Relaxed structures from a DFT study of CuI (F-43m); in tension along [110]

They can include metastable forms, forms that only their symmetry keeps from distorting, and reference structures, such as a clean host or a free molecule. Many lattices were held, and may come from another functional.

The crystal (CuI), relaxed in r2SCAN with its tensile strain held at 1% and its other strains free:
{"group": "Imm2", "cell": {"a": 4.255, "b": 4.295, "c": 5.972}, "sites": [["Cu", "2a", 0, 0, 0.9989], ["I", "2b", 0, 0.5, 0.7511]]}

The crystal (CuI), relaxed in r2SCAN with its tensile strain held at 2.5% and its other strains free:
{"group": "Imm2", "cell": {"a": 4.258, "b": 4.358, "c": 5.909}, "sites": [["Cu", "2a", 0, 0, 0.9973], ["I", "2b", 0, 0.5, 0.7527]]}

The crystal (CuI), relaxed in r2SCAN with its tensile strain held at 5% and its other strains free:
{"group": "Imm2", "cell": {"a": 4.265, "b": 4.465, "c": 5.798}, "sites": [["Cu", "2a", 0, 0, 0.9951], ["I", "2b", 0, 0.5, 0.7549]]}

The crystal (CuI), relaxed in r2SCAN with its tensile strain held at 7.5% and its other strains free:
{"group": "Imm2", "cell": {"a": 4.276, "b": 4.571, "c": 5.684}, "sites": [["Cu", "2a", 0, 0, 0.9933], ["I", "2b", 0, 0.5, 0.7567]]}

The crystal (CuI), relaxed in r2SCAN with its tensile strain held at 10% and its other strains free:
{"group": "Imm2", "cell": {"a": 4.292, "b": 4.677, "c": 5.566}, "sites": [["Cu", "2a", 0, 0, 0.992], ["I", "2b", 0, 0.5, 0.758]]}

The crystal (CuI), relaxed in r2SCAN with its tensile strain held at 12.5% and its other strains free:
{"group": "Imm2", "cell": {"a": 4.309, "b": 4.784, "c": 5.444}, "sites": [["Cu", "2a", 0, 0, 0.9913], ["I", "2b", 0, 0.5, 0.7587]]}

The crystal (CuI), relaxed in r2SCAN with its tensile strain held at 15% and its other strains free:
{"group": "Imm2", "cell": {"a": 4.328, "b": 4.89, "c": 5.322}, "sites": [["Cu", "2a", 0, 0, 0.991], ["I", "2b", 0, 0.5, 0.759]]}

The crystal (CuI), relaxed in r2SCAN with its tensile strain held at 17.5% and its other strains free:
{"group": "Imm2", "cell": {"a": 4.348, "b": 4.996, "c": 5.199}, "sites": [["Cu", "2b", 0, 0.5, 0.9911], ["I", "2a", 0, 0, 0.7589]]}

The crystal (CuI), relaxed in r2SCAN with its tensile strain held at 22.5% and its other strains free:
{"group": "Imm2", "cell": {"a": 4.387, "b": 5.209, "c": 4.95}, "sites": [["Cu", "2a", 0, 0, 0.9912], ["I", "2b", 0, 0.5, 0.7588]]}

The crystal (CuI), relaxed in r2SCAN with its tensile strain held at 25% and its other strains free:
{"group": "Imm2", "cell": {"a": 4.399, "b": 5.315, "c": 4.837}, "sites": [["Cu", "2b", 0, 0.5, 0.991], ["I", "2a", 0, 0, 0.759]]}

The crystal (CuI), relaxed in r2SCAN with its tensile strain held at 20% and its other strains free:
{"group": "Imm2", "cell": {"a": 4.367, "b": 5.103, "c": 5.077}, "sites": [["Cu", "2b", 0, 0.5, 0.9912], ["I", "2a", 0, 0, 0.7588]]}

The crystal (CuI), relaxed in PBEsol with its tensile strain held at 1% and its other strains free:
{"group": "Imm2", "cell": {"a": 4.201, "b": 4.242, "c": 5.896}, "sites": [["Cu", "2a", 0, 0, 0.9989], ["I", "2b", 0, 0.5, 0.7511]]}

The crystal (CuI), relaxed in PBEsol with its tensile strain held at 2.5% and its other strains free:
{"group": "Imm2", "cell": {"a": 4.203, "b": 4.305, "c": 5.832}, "sites": [["Cu", "2a", 0, 0, 0.9973], ["I", "2b", 0, 0.5, 0.7527]]}

The crystal (CuI), relaxed in PBEsol with its tensile strain held at 5% and its other strains free:
{"group": "Imm2", "cell": {"a": 4.21, "b": 4.409, "c": 5.722}, "sites": [["Cu", "2a", 0, 0, 0.9949], ["I", "2b", 0, 0.5, 0.7551]]}

The crystal (CuI), relaxed in PBEsol with its tensile strain held at 7.5% and its other strains free:
{"group": "Imm2", "cell": {"a": 4.221, "b": 4.514, "c": 5.607}, "sites": [["Cu", "2a", 0, 0, 0.9928], ["I", "2b", 0, 0.5, 0.7572]]}

The crystal (CuI), relaxed in PBEsol with its tensile strain held at 10% and its other strains free:
{"group": "Imm2", "cell": {"a": 4.234, "b": 4.619, "c": 5.487}, "sites": [["Cu", "2a", 0, 0, 0.9913], ["I", "2b", 0, 0.5, 0.7587]]}

The crystal (CuI), relaxed in PBEsol with its tensile strain held at 12.5% and its other strains free:
{"group": "Imm2", "cell": {"a": 4.25, "b": 4.724, "c": 5.365}, "sites": [["Cu", "2a", 0, 0, 0.9901], ["I", "2b", 0, 0.5, 0.7599]]}

The crystal (CuI), relaxed in PBEsol with its tensile strain held at 15% and its other strains free:
{"group": "Imm2", "cell": {"a": 4.269, "b": 4.829, "c": 5.241}, "sites": [["Cu", "2a", 0, 0, 0.9893], ["I", "2b", 0, 0.5, 0.7607]]}

The crystal (CuI), relaxed in PBEsol with its tensile strain held at 17.5% and its other strains free:
{"group": "Imm2", "cell": {"a": 4.288, "b": 4.934, "c": 5.108}, "sites": [["Cu", "2a", 0, 0, 0.9887], ["I", "2b", 0, 0.5, 0.7613]]}

The crystal (CuI), relaxed in PBEsol with its tensile strain held at 25% and its other strains free:
{"group": "Imm2", "cell": {"a": 4.343, "b": 5.249, "c": 4.687}, "sites": [["Cu", "2a", 0, 0, 0.9859], ["I", "2b", 0, 0.5, 0.7641]]}

The crystal (CuI), relaxed in PBEsol with its tensile strain held at 20% and its other strains free:
{"group": "Imm2", "cell": {"a": 4.308, "b": 5.039, "c": 4.965}, "sites": [["Cu", "2a", 0, 0, 0.9879], ["I", "2b", 0, 0.5, 0.7621]]}

The crystal (CuI), relaxed in PBEsol with its tensile strain held at 22.5% and its other strains free:
{"group": "Imm2", "cell": {"a": 4.324, "b": 5.144, "c": 4.824}, "sites": [["Cu", "2a", 0, 0, 0.9866], ["I", "2b", 0, 0.5, 0.7634]]}

The crystal (CuI), relaxed in RPBE with its tensile strain held at 1% and its other strains free:
{"group": "Imm2", "cell": {"a": 4.377, "b": 4.42, "c": 6.149}, "sites": [["Cu", "2a", 0, 0, 0.9993], ["I", "2b", 0, 0.5, 0.7507]]}

The crystal (CuI), relaxed in RPBE with its tensile strain held at 2.5% and its other strains free:
{"group": "Imm2", "cell": {"a": 4.381, "b": 4.486, "c": 6.091}, "sites": [["Cu", "2a", 0, 0, 0.9978], ["I", "2b", 0, 0.5, 0.7522]]}

The crystal (CuI), relaxed in RPBE with its tensile strain held at 5% and its other strains free:
{"group": "Imm2", "cell": {"a": 4.388, "b": 4.596, "c": 5.996}, "sites": [["Cu", "2a", 0, 0, 0.9966], ["I", "2b", 0, 0.5, 0.7534]]}

The crystal (CuI), relaxed in RPBE with its tensile strain held at 7.5% and its other strains free:
{"group": "Imm2", "cell": {"a": 4.397, "b": 4.705, "c": 5.9}, "sites": [["Cu", "2a", 0, 0, 0.9961], ["I", "2b", 0, 0.5, 0.7539]]}

The crystal (CuI), relaxed in RPBE with its tensile strain held at 10% and its other strains free:
{"group": "Imm2", "cell": {"a": 4.405, "b": 4.814, "c": 5.807}, "sites": [["Cu", "2a", 0, 0, 0.9963], ["I", "2b", 0, 0.5, 0.7537]]}

The crystal (CuI), relaxed in RPBE with its tensile strain held at 12.5% and its other strains free:
{"group": "Imm2", "cell": {"a": 4.417, "b": 4.924, "c": 5.723}, "sites": [["Cu", "2a", 0, 0, 0.9974], ["I", "2b", 0, 0.5, 0.7526]]}

The crystal (CuI), relaxed in RPBE with its tensile strain held at 17.5% and its other strains free:
{"group": "Imm2", "cell": {"a": 4.443, "b": 5.143, "c": 5.587}, "sites": [["Cu", "2b", 0, 0.5, 0.0017], ["I", "2a", 0, 0, 0.7483]]}

The crystal (CuI), relaxed in RPBE with its tensile strain held at 20% and its other strains free:
{"group": "Imm2", "cell": {"a": 4.456, "b": 5.252, "c": 5.54}, "sites": [["Cu", "2b", 0, 0.5, 0.0046], ["I", "2a", 0, 0, 0.7454]]}

The crystal (CuI), relaxed in RPBE with its tensile strain held at 15% and its other strains free:
{"group": "Imm2", "cell": {"a": 4.433, "b": 5.033, "c": 5.643}, "sites": [["Cu", "2a", 0, 0, 0.999], ["I", "2b", 0, 0.5, 0.751]]}
